Simulation summary

beta-gallium oxide in C2/m, No. 12, lithium dopant on a gallium site next to a vacancy on the oxygen sublattice, charge-state-specific ground-state geometry
functional: r2SCAN
remark: the supercell may bias an open shell's anisotropy; not checked against measurements
lowest principal value of the elastic dipole (positive if it expands the crystal) (charge +1, Fermi level at the valence band top): 0.8 eV
middle principal value of the elastic dipole (positive if it expands the crystal) (charge +1, Fermi level at the valence band top): 2.4 eV
highest principal value of the elastic dipole (positive if it expands the crystal) (charge +1, Fermi level at the valence band top): 6.1 eV

baddeleyite-type hafnium oxide, carbon dopant on an oxygen site next to a silicon dopant on a hafnium site, charge-state-specific ground-state geometry
functional: r2SCAN
remark: not checked against measurements
lowest principal value of the elastic dipole (positive if it expands the crystal) (charge -2, Fermi level at the valence band top): -11.5 eV
middle principal value of the elastic dipole (positive if it expands the crystal) (charge -2, Fermi level at the valence band top): 7.7 eV
highest principal value of the elastic dipole (positive if it expands the crystal) (charge -2, Fermi level at the valence band top): 17.9 eV

C in Fd-3m, vacancy of C next to a vacancy of C, in its lowest form at each charge
functional: r2SCAN
remark: the spin is unsure
lowest principal value of the elastic dipole (positive if it expands the crystal) (charge -1, Fermi level at the valence band top): -5.4 eV
middle principal value of the elastic dipole (positive if it expands the crystal) (charge -1, Fermi level at the valence band top): -1.7 eV
highest principal value of the elastic dipole (positive if it expands the crystal) (charge -1, Fermi level at the valence band top): 4.9 eV

alpha-Al2O3 in R-3c, As on O's site, in its lowest form at each charge
functional: r2SCAN
remark: not checked against measurements
lowest principal value of the elastic dipole (positive if it expands the crystal) (charge -1, Fermi level at the valence band top): 23.8 eV
middle principal value of the elastic dipole (positive if it expands the crystal) (charge -1, Fermi level at the valence band top): 38.2 eV
highest principal value of the elastic dipole (positive if it expands the crystal) (charge -1, Fermi level at the valence band top): 47.3 eV

indium phosphide, vacancy on the phosphorus sublattice next to a hydrogen interstitial, charge-state-specific ground-state geometry
functional: HSE06
lowest principal value of the elastic dipole (positive if it expands the crystal) (charge +2, Fermi level at the valence band top): 4.9 eV
middle principal value of the elastic dipole (positive if it expands the crystal) (charge +2, Fermi level at the valence band top): 6.4 eV
highest principal value of the elastic dipole (positive if it expands the crystal) (charge +2, Fermi level at the valence band top): 6.4 eV

m-zirconia, arsenic dopant on a zirconium site, charge-state-specific ground-state geometry
functional: HSE06
remark: not checked against measurements
lowest principal value of the elastic dipole (positive if it expands the crystal) (charge -1, Fermi level at the valence band top): 3.7 eV
middle principal value of the elastic dipole (positive if it expands the crystal) (charge -1, Fermi level at the valence band top): 4.9 eV
highest principal value of the elastic dipole (positive if it expands the crystal) (charge -1, Fermi level at the valence band top): 11.0 eV

IGZO in P2/m, No. 10, nitrogen dopant on an oxygen site next to a tungsten dopant on an indium site, cation-ordered structure, lowest-energy configuration for each charge state
functional: r2SCAN
remark: not checked against measurements
lowest principal value of the elastic dipole (positive if it expands the crystal) (charge +2, Fermi level at the valence band top): -5.0 eV
middle principal value of the elastic dipole (positive if it expands the crystal) (charge +2, Fermi level at the valence band top): -0.5 eV
highest principal value of the elastic dipole (positive if it expands the crystal) (charge +2, Fermi level at the valence band top): 13.4 eV

rutile GeO2 in P42/mnm, vacancy of Ge next to a vacancy of O, in its lowest form at each charge
functional: HSE06
remark: not checked against measurements
lowest principal value of the elastic dipole (positive if it expands the crystal) (charge -2, Fermi level at the valence band top): 2.5 eV
middle principal value of the elastic dipole (positive if it expands the crystal) (charge -2, Fermi level at the valence band top): 7.8 eV
highest principal value of the elastic dipole (positive if it expands the crystal) (charge -2, Fermi level at the valence band top): 17.5 eV

gallium nitride, antimony dopant on a gallium site, charge-state-specific ground-state geometry
functional: DD-r2SCAN
remark: not checked against measurements
lowest principal value of the elastic dipole (positive if it expands the crystal) (charge +2, Fermi level at the valence band top): 5.2 eV
middle principal value of the elastic dipole (positive if it expands the crystal) (charge +2, Fermi level at the valence band top): 11.8 eV
highest principal value of the elastic dipole (positive if it expands the crystal) (charge +2, Fermi level at the valence band top): 11.8 eV

zirconium silicate in I4<sub>1</sub>/amd, No. 141, oxygen divacancy, charge-state-specific ground-state geometry
functional: DD-r2SCAN
remark: not checked against measurements
lowest principal value of the elastic dipole (positive if it expands the crystal) (charge +4, Fermi level at the valence band top): 0.8 eV
middle principal value of the elastic dipole (positive if it expands the crystal) (charge +4, Fermi level at the valence band top): 6.9 eV
highest principal value of the elastic dipole (positive if it expands the crystal) (charge +4, Fermi level at the valence band top): 15.4 eV

hexagonal lanthanum oxide in P-3m1, No. 164, antimony dopant on a lanthanum site, charge-state-specific ground-state geometry
functional: DD-r2SCAN
remark: not checked against measurements
lowest principal value of the elastic dipole (positive if it expands the crystal) (charge +2, Fermi level at the valence band top): -6.9 eV
middle principal value of the elastic dipole (positive if it expands the crystal) (charge +2, Fermi level at the valence band top): -6.5 eV
highest principal value of the elastic dipole (positive if it expands the crystal) (charge +2, Fermi level at the valence band top): 3.9 eV

4H-SiC in P63mc, As on Si's site next to interstitial F, in its lowest form at each charge
functional: HSE06
remark: the pair may not be bound; not checked against measurements
lowest principal value of the elastic dipole (positive if it expands the crystal) (charge +2, Fermi level at the valence band top): 11.7 eV
middle principal value of the elastic dipole (positive if it expands the crystal) (charge +2, Fermi level at the valence band top): 12.0 eV
highest principal value of the elastic dipole (positive if it expands the crystal) (charge +2, Fermi level at the valence band top): 28.2 eV

bcc tantalum, tin–vacancy pair, at the energy minimum of the migration path
functional: RPBE
remark: a rival form or path lies close; the same calculation in PBEsol missed its lab check
lowest principal value of the elastic dipole (positive if it expands the crystal): -6.8 eV
middle principal value of the elastic dipole (positive if it expands the crystal): -5.3 eV
highest principal value of the elastic dipole (positive if it expands the crystal): -5.3 eV

ordered Hf<sub>0.5</sub>Zr<sub>0.5</sub>O<sub>2</sub> in Pc, No. 7, silver interstitial, chemically ordered alloy, most stable configuration on the diffusion path
functional: HSE06
remark: a rival form or path lies close; the supercell may bias an open shell's anisotropy; not checked against measurements
lowest principal value of the elastic dipole (positive if it expands the crystal) (charge +2, Fermi level at the valence band top): 19.9 eV
middle principal value of the elastic dipole (positive if it expands the crystal) (charge +2, Fermi level at the valence band top): 22.5 eV
highest principal value of the elastic dipole (positive if it expands the crystal) (charge +2, Fermi level at the valence band top): 33.3 eV

aluminum nitride, silicon dopant on an aluminum site next to a vacancy on the aluminum sublattice, charge-state-specific ground-state geometry
functional: r2SCAN
remark: not checked against measurements
lowest principal value of the elastic dipole (positive if it expands the crystal) (charge -2, Fermi level at the valence band top): -13.5 eV
middle principal value of the elastic dipole (positive if it expands the crystal) (charge -2, Fermi level at the valence band top): 9.9 eV
highest principal value of the elastic dipole (positive if it expands the crystal) (charge -2, Fermi level at the valence band top): 12.8 eV

L12 scandium trialuminide, sulfur dopant on an aluminum site
functional: r2SCAN
remark: not checked against measurements
lowest principal value of the elastic dipole (positive if it expands the crystal): -2.1 eV
middle principal value of the elastic dipole (positive if it expands the crystal): -2.1 eV
highest principal value of the elastic dipole (positive if it expands the crystal): 7.9 eV

zinc-blende ZnS, hydrogen interstitial next to a hydrogen interstitial, charge-state-specific ground-state geometry
functional: r2SCAN
remark: the pair may not be bound; not checked against measurements
lowest principal value of the elastic dipole (positive if it expands the crystal) (charge +2, Fermi level at the valence band top): 12.8 eV
middle principal value of the elastic dipole (positive if it expands the crystal) (charge +2, Fermi level at the valence band top): 13.2 eV
highest principal value of the elastic dipole (positive if it expands the crystal) (charge +2, Fermi level at the valence band top): 16.1 eV

magnesium oxide, magnesium divacancy, charge-state-specific ground-state geometry
functional: DD-r2SCAN
remark: the pair may not be bound; the supercell may bias an open shell's anisotropy; not checked against measurements
lowest principal value of the elastic dipole (positive if it expands the crystal) (charge -3, Fermi level at the valence band top): 9.5 eV
middle principal value of the elastic dipole (positive if it expands the crystal) (charge -3, Fermi level at the valence band top): 12.5 eV
highest principal value of the elastic dipole (positive if it expands the crystal) (charge -3, Fermi level at the valence band top): 13.5 eV

diamond cubic Si in Fd-3m, Ga on Si's site next to interstitial Mn, in its lowest form at each charge
functional: HSE06
lowest principal value of the elastic dipole (positive if it expands the crystal) (charge +1, Fermi level at the valence band top): 7.4 eV
middle principal value of the elastic dipole (positive if it expands the crystal) (charge +1, Fermi level at the valence band top): 7.4 eV
highest principal value of the elastic dipole (positive if it expands the crystal) (charge +1, Fermi level at the valence band top): 8.9 eV

zinc-blende Si<sub>0.5</sub>Ge<sub>0.5</sub>, platinum dopant on a silicon site, ordered phase of the alloy, minimum-energy defect configuration at each q
functional: DD-r2SCAN
remark: not checked against measurements
lowest principal value of the elastic dipole (positive if it expands the crystal) (charge +1, Fermi level at the valence band top): -2.3 eV
middle principal value of the elastic dipole (positive if it expands the crystal) (charge +1, Fermi level at the valence band top): -1.5 eV
highest principal value of the elastic dipole (positive if it expands the crystal) (charge +1, Fermi level at the valence band top): 6.3 eV

c-indium oxide, magnesium dopant on an indium site next to a vacancy on the oxygen sublattice, charge-state-specific ground-state geometry
functional: DD-r2SCAN
remark: not checked against measurements
lowest principal value of the elastic dipole (positive if it expands the crystal) (charge +1, Fermi level at the valence band top): -5.1 eV
middle principal value of the elastic dipole (positive if it expands the crystal) (charge +1, Fermi level at the valence band top): -1.5 eV
highest principal value of the elastic dipole (positive if it expands the crystal) (charge +1, Fermi level at the valence band top): 0.0 eV

B20 CoSi in P213, Si on Co's site
functional: r2SCAN
remark: not checked against measurements
lowest principal value of the elastic dipole (positive if it expands the crystal): 7.7 eV
middle principal value of the elastic dipole (positive if it expands the crystal): 7.7 eV
highest principal value of the elastic dipole (positive if it expands the crystal): 10.4 eV

zinc oxide, zinc self-interstitial, charge-state-specific ground-state geometry
functional: HSE06
remark: not checked against measurements
lowest principal value of the elastic dipole (positive if it expands the crystal) (charge +2, Fermi level at the valence band top): 9.8 eV
middle principal value of the elastic dipole (positive if it expands the crystal) (charge +2, Fermi level at the valence band top): 14.2 eV
highest principal value of the elastic dipole (positive if it expands the crystal) (charge +2, Fermi level at the valence band top): 14.2 eV

beta-Si3N4 in P63/m, C on N's site next to interstitial O, in its lowest form at each charge
functional: HSE06
remark: not checked against measurements
lowest principal value of the elastic dipole (positive if it expands the crystal) (charge -1, Fermi level at the valence band top): -0.5 eV
middle principal value of the elastic dipole (positive if it expands the crystal) (charge -1, Fermi level at the valence band top): 6.6 eV
highest principal value of the elastic dipole (positive if it expands the crystal) (charge -1, Fermi level at the valence band top): 14.1 eV